Computed values

Within G0W0@ωB97X-D3(BJ)//ωB97X-D3(BJ), gaseous TaF(NH2) (name: amidofluorotantalum) (remark: not checked against measurements; a ground state's spin is unsure) is found to have a binding energy of occupied level 7 counted down from the HOMO, degenerate levels counted once of 15.9 eV, a binding energy of occupied level 8 counted down from the HOMO, degenerate levels counted once of 17.3 eV, a binding energy of occupied level 9 counted down from the HOMO, degenerate levels counted once of 26.7 eV and a binding energy of occupied level 10 counted down from the HOMO, degenerate levels counted once of 35.4 eV.

Within G0W0@ωB97X-D3(BJ)//ωB97X-D3(BJ), gaseous TaCl4(NEt2) (name: tetrachloro(diethylamido)tantalum) (remark: not checked against measurements) is found to have a binding energy of occupied level 7 counted down from the HOMO, degenerate levels counted once of 13.3 eV, a binding energy of occupied level 8 counted down from the HOMO, degenerate levels counted once of 13.4 eV, a binding energy of occupied level 9 counted down from the HOMO, degenerate levels counted once of 13.6 eV, a binding energy of occupied level 10 counted down from the HOMO, degenerate levels counted once of 13.8 eV, a binding energy of occupied level 11 counted down from the HOMO, degenerate levels counted once of 14.0 eV and a binding energy of occupied level 12 counted down from the HOMO, degenerate levels counted once of 14.2 eV.

Within G0W0@ωB97X-D3(BJ)//ωB97X-D3(BJ), gaseous MnCp(CO)(NCMe) (name: (acetonitrile)(carbonyl)(cyclopentadienyl)manganese) (remark: not checked against measurements; a ground state's spin is unsure) is found to have a binding energy of occupied level 7 counted down from the HOMO, degenerate levels counted once of 9.1 eV, a binding energy of occupied level 8 counted down from the HOMO, degenerate levels counted once of 12.4 eV, a binding energy of occupied level 9 counted down from the HOMO, degenerate levels counted once of 12.6 eV, a binding energy of occupied level 10 counted down from the HOMO, degenerate levels counted once of 13.3 eV, a binding energy of occupied level 11 counted down from the HOMO, degenerate levels counted once of 13.4 eV and a binding energy of occupied level 12 counted down from the HOMO, degenerate levels counted once of 13.6 eV.

Within G0W0@ωB97X-D3(BJ)//ωB97X-D3(BJ), gaseous PhSH (name: benzenethiol) is found to have a binding energy of occupied level 7 counted down from the HOMO, degenerate levels counted once of 13.2 eV, a binding energy of occupied level 8 counted down from the HOMO, degenerate levels counted once of 14.6 eV, a binding energy of occupied level 9 counted down from the HOMO, degenerate levels counted once of 15.6 eV, a binding energy of occupied level 10 counted down from the HOMO, degenerate levels counted once of 15.9 eV, a binding energy of occupied level 11 counted down from the HOMO, degenerate levels counted once of 17.3 eV and a binding energy of occupied level 12 counted down from the HOMO, degenerate levels counted once of 19.4 eV.

Within G0W0@ωB97X-D3(BJ)//ωB97X-D3(BJ), gaseous Zr(NMe2)2(OH)2 (name: bis(dimethylamido)dihydroxozirconium) (remark: not checked against measurements) is found to have a binding energy of occupied level 7 counted down from the HOMO, degenerate levels counted once of 11.8 eV, a binding energy of occupied level 8 counted down from the HOMO, degenerate levels counted once of 12.9 eV, a binding energy of occupied level 9 counted down from the HOMO, degenerate levels counted once of 13.7 eV, a binding energy of occupied level 10 counted down from the HOMO, degenerate levels counted once of 14.9 eV, a binding energy of occupied level 11 counted down from the HOMO, degenerate levels counted once of 15.3 eV and a binding energy of occupied level 12 counted down from the HOMO, degenerate levels counted once of 15.5 eV.

gaseous GeCl2(NHMe2) (name: dichloro(dimethylamine)germanium) was studied in G0W0@ωB97X-D3(BJ)//ωB97X-D3(BJ), where its binding energy of occupied level 7 counted down from the HOMO, degenerate levels counted once equals 12.3 eV, its binding energy of occupied level 8 counted down from the HOMO, degenerate levels counted once equals 14.6 eV, its binding energy of occupied level 9 counted down from the HOMO, degenerate levels counted once equals 15.3 eV, its binding energy of occupied level 10 counted down from the HOMO, degenerate levels counted once equals 15.8 eV, its binding energy of occupied level 11 counted down from the HOMO, degenerate levels counted once equals 16.6 eV and its binding energy of occupied level 12 counted down from the HOMO, degenerate levels counted once equals 17.7 eV.

Within G0W0@ωB97X-D3(BJ)//ωB97X-D3(BJ), gaseous MoCl3(NEt2) (name: trichloro(diethylamido)molybdenum) (remark: not checked against measurements) is found to have a binding energy of occupied level 7 counted down from the HOMO, degenerate levels counted once of 11.7 eV, a binding energy of occupied level 8 counted down from the HOMO, degenerate levels counted once of 12.2 eV, a binding energy of occupied level 9 counted down from the HOMO, degenerate levels counted once of 12.4 eV, a binding energy of occupied level 10 counted down from the HOMO, degenerate levels counted once of 12.7 eV, a binding energy of occupied level 11 counted down from the HOMO, degenerate levels counted once of 12.7 eV and a binding energy of occupied level 12 counted down from the HOMO, degenerate levels counted once of 13.1 eV.

gaseous Ta(NtBu) (name: (tert-butylimido)tantalum) was studied in G0W0@ωB97X-D3(BJ)//ωB97X-D3(BJ) (remark: not checked against measurements), where its binding energy of occupied level 7 counted down from the HOMO, degenerate levels counted once equals 13.1 eV, its binding energy of occupied level 8 counted down from the HOMO, degenerate levels counted once equals 13.9 eV, its binding energy of occupied level 9 counted down from the HOMO, degenerate levels counted once equals 15.2 eV, its binding energy of occupied level 10 counted down from the HOMO, degenerate levels counted once equals 15.4 eV, its binding energy of occupied level 11 counted down from the HOMO, degenerate levels counted once equals 17.6 eV and its binding energy of occupied level 12 counted down from the HOMO, degenerate levels counted once equals 22.3 eV.

gaseous SnO(OH) (name: hydroxooxotin) was studied in G0W0@ωB97X-D3(BJ)//ωB97X-D3(BJ) (remark: not checked against measurements), where its binding energy of occupied level 7 counted down from the HOMO, degenerate levels counted once equals 12.4 eV, its binding energy of occupied level 8 counted down from the HOMO, degenerate levels counted once equals 14.0 eV, its binding energy of occupied level 9 counted down from the HOMO, degenerate levels counted once equals 14.4 eV, its binding energy of occupied level 10 counted down from the HOMO, degenerate levels counted once equals 14.7 eV, its binding energy of occupied level 11 counted down from the HOMO, degenerate levels counted once equals 17.1 eV and its binding energy of occupied level 12 counted down from the HOMO, degenerate levels counted once equals 27.3 eV.

gaseous Nb(tBu)Cl4 (name: (tert-butyl)tetrachloroniobium) was studied in G0W0@ωB97X-D3(BJ)//ωB97X-D3(BJ) (remark: not checked against measurements), where its binding energy of occupied level 7 counted down from the HOMO, degenerate levels counted once equals 13.2 eV, its binding energy of occupied level 8 counted down from the HOMO, degenerate levels counted once equals 13.5 eV, its binding energy of occupied level 9 counted down from the HOMO, degenerate levels counted once equals 13.8 eV, its binding energy of occupied level 10 counted down from the HOMO, degenerate levels counted once equals 13.9 eV, its binding energy of occupied level 11 counted down from the HOMO, degenerate levels counted once equals 14.2 eV and its binding energy of occupied level 12 counted down from the HOMO, degenerate levels counted once equals 14.6 eV.

Within G0W0@ωB97X-D3(BJ)//ωB97X-D3(BJ), gaseous Mo(NtBu)Me (name: (tert-butylimido)(methyl)molybdenum) (remark: not checked against measurements) is found to have a binding energy of occupied level 7 counted down from the HOMO, degenerate levels counted once of 10.0 eV, a binding energy of occupied level 8 counted down from the HOMO, degenerate levels counted once of 10.0 eV, a binding energy of occupied level 9 counted down from the HOMO, degenerate levels counted once of 10.4 eV, a binding energy of occupied level 10 counted down from the HOMO, degenerate levels counted once of 12.2 eV, a binding energy of occupied level 11 counted down from the HOMO, degenerate levels counted once of 12.5 eV and a binding energy of occupied level 12 counted down from the HOMO, degenerate levels counted once of 13.2 eV.

gaseous WO2Cl2 (name: dichlorodioxotungsten) was studied in G0W0@ωB97X-D3(BJ)//ωB97X-D3(BJ) (remark: not checked against measurements), where its binding energy of occupied level 7 counted down from the HOMO, degenerate levels counted once equals 14.8 eV, its binding energy of occupied level 8 counted down from the HOMO, degenerate levels counted once equals 14.9 eV, its binding energy of occupied level 9 counted down from the HOMO, degenerate levels counted once equals 15.0 eV, its binding energy of occupied level 10 counted down from the HOMO, degenerate levels counted once equals 15.1 eV, its binding energy of occupied level 11 counted down from the HOMO, degenerate levels counted once equals 15.4 eV and its binding energy of occupied level 12 counted down from the HOMO, degenerate levels counted once equals 25.8 eV.

gaseous GaH2(PH3) (name: dihydrido(phosphine)gallium) was studied in G0W0@ωB97X-D3(BJ)//ωB97X-D3(BJ) (remark: not checked against measurements), where its binding energy of occupied level 7 counted down from the HOMO, degenerate levels counted once equals 15.0 eV, its binding energy of occupied level 8 counted down from the HOMO, degenerate levels counted once equals 15.1 eV, its binding energy of occupied level 9 counted down from the HOMO, degenerate levels counted once equals 22.1 eV and its binding energy of occupied level 10 counted down from the HOMO, degenerate levels counted once equals 25.2 eV.

Within G0W0@ωB97X-D3(BJ)//ωB97X-D3(BJ), gaseous SiH2(OMe) (name: dihydrido(methoxo)silicon) (remark: not checked against measurements) is found to have a binding energy of occupied level 7 counted down from the HOMO, degenerate levels counted once of 15.0 eV, a binding energy of occupied level 8 counted down from the HOMO, degenerate levels counted once of 15.4 eV, a binding energy of occupied level 9 counted down from the HOMO, degenerate levels counted once of 16.0 eV, a binding energy of occupied level 10 counted down from the HOMO, degenerate levels counted once of 18.0 eV, a binding energy of occupied level 11 counted down from the HOMO, degenerate levels counted once of 18.3 eV and a binding energy of occupied level 12 counted down from the HOMO, degenerate levels counted once of 22.9 eV.

Within G0W0@ωB97X-D3(BJ)//ωB97X-D3(BJ), gaseous Ru(OH)3 (name: trihydroxoruthenium) (remark: not checked against measurements) is found to have a binding energy of occupied level 7 counted down from the HOMO, degenerate levels counted once of 13.5 eV, a binding energy of occupied level 8 counted down from the HOMO, degenerate levels counted once of 13.8 eV, a binding energy of occupied level 9 counted down from the HOMO, degenerate levels counted once of 16.8 eV and a binding energy of occupied level 10 counted down from the HOMO, degenerate levels counted once of 30.5 eV.

gaseous RuCpH(CO) (name: carbonyl(cyclopentadienyl)hydridoruthenium) was studied in G0W0@ωB97X-D3(BJ)//ωB97X-D3(BJ) (remark: not checked against measurements), where its binding energy of occupied level 7 counted down from the HOMO, degenerate levels counted once equals 13.6 eV, its binding energy of occupied level 8 counted down from the HOMO, degenerate levels counted once equals 14.4 eV, its binding energy of occupied level 9 counted down from the HOMO, degenerate levels counted once equals 15.0 eV, its binding energy of occupied level 10 counted down from the HOMO, degenerate levels counted once equals 15.1 eV, its binding energy of occupied level 11 counted down from the HOMO, degenerate levels counted once equals 18.0 eV and its binding energy of occupied level 12 counted down from the HOMO, degenerate levels counted once equals 18.2 eV.

gaseous Os(OH) (name: hydroxoosmium) was studied in G0W0@ωB97X-D3(BJ)//ωB97X-D3(BJ) (remark: not checked against measurements), where its binding energy of occupied level 7 counted down from the HOMO, degenerate levels counted once equals 13.3 eV, its binding energy of occupied level 8 counted down from the HOMO, degenerate levels counted once equals 13.6 eV, its binding energy of occupied level 9 counted down from the HOMO, degenerate levels counted once equals 13.9 eV, its binding energy of occupied level 10 counted down from the HOMO, degenerate levels counted once equals 17.1 eV, its binding energy of occupied level 11 counted down from the HOMO, degenerate levels counted once equals 17.5 eV and its binding energy of occupied level 12 counted down from the HOMO, degenerate levels counted once equals 30.9 eV.

Within G0W0@ωB97X-D3(BJ)//ωB97X-D3(BJ), gaseous AlH(NHMe) (name: hydrido(methylamido)aluminium) (remark: not checked against measurements) is found to have a binding energy of occupied level 7 counted down from the HOMO, degenerate levels counted once of 14.7 eV, a binding energy of occupied level 8 counted down from the HOMO, degenerate levels counted once of 14.9 eV, a binding energy of occupied level 9 counted down from the HOMO, degenerate levels counted once of 16.4 eV, a binding energy of occupied level 10 counted down from the HOMO, degenerate levels counted once of 21.6 eV and a binding energy of occupied level 11 counted down from the HOMO, degenerate levels counted once of 26.9 eV.

gaseous CrF (name: chromium monofluoride) was studied in G0W0@ωB97X-D3(BJ)//ωB97X-D3(BJ) (remark: not checked against measurements), where its binding energy of occupied level 7 counted down from the HOMO, degenerate levels counted once equals 33.7 eV.

Within G0W0@ωB97X-D3(BJ)//ωB97X-D3(BJ), gaseous MnCp(CO)(OH2) (name: aqua(carbonyl)(cyclopentadienyl)manganese) (remark: not checked against measurements; a ground state's spin is unsure) is found to have a binding energy of occupied level 7 counted down from the HOMO, degenerate levels counted once of 10.1 eV, a binding energy of occupied level 8 counted down from the HOMO, degenerate levels counted once of 10.4 eV, a binding energy of occupied level 9 counted down from the HOMO, degenerate levels counted once of 12.8 eV, a binding energy of occupied level 10 counted down from the HOMO, degenerate levels counted once of 13.3 eV, a binding energy of occupied level 11 counted down from the HOMO, degenerate levels counted once of 13.4 eV and a binding energy of occupied level 12 counted down from the HOMO, degenerate levels counted once of 13.9 eV.

gaseous Nb(OEt) (name: ethoxoniobium) was studied in G0W0@ωB97X-D3(BJ)//ωB97X-D3(BJ) (remark: not checked against measurements), where its binding energy of occupied level 7 counted down from the HOMO, degenerate levels counted once equals 14.1 eV, its binding energy of occupied level 8 counted down from the HOMO, degenerate levels counted once equals 15.6 eV, its binding energy of occupied level 9 counted down from the HOMO, degenerate levels counted once equals 16.1 eV, its binding energy of occupied level 10 counted down from the HOMO, degenerate levels counted once equals 20.1 eV, its binding energy of occupied level 11 counted down from the HOMO, degenerate levels counted once equals 23.8 eV and its binding energy of occupied level 12 counted down from the HOMO, degenerate levels counted once equals 29.7 eV.

gaseous Y(OEt)3 (name: triethoxoyttrium) was studied in G0W0@ωB97X-D3(BJ)//ωB97X-D3(BJ) (remark: not checked against measurements), where its binding energy of occupied level 7 counted down from the HOMO, degenerate levels counted once equals 15.0 eV, its binding energy of occupied level 8 counted down from the HOMO, degenerate levels counted once equals 15.3 eV, its binding energy of occupied level 9 counted down from the HOMO, degenerate levels counted once equals 15.6 eV, its binding energy of occupied level 10 counted down from the HOMO, degenerate levels counted once equals 19.6 eV, its binding energy of occupied level 11 counted down from the HOMO, degenerate levels counted once equals 19.8 eV and its binding energy of occupied level 12 counted down from the HOMO, degenerate levels counted once equals 23.4 eV.